Computed values

Ni2Si [Pnma], P trapped at a vacancy of Ni, the lowest of the inequivalent Ni sites, P next to 8 Ni, one Si atom moved from its own site to a site of Ni by r²SCAN => minimum P-Ni distance 2.15 Å, off-center displacement of P from the vacancy at the nearest ideal Si site 0.25 Å